* Y3AgZn2(101) surface [No. 123], 10.1 Å film: DFT (PBEsol) work function 3.4 eV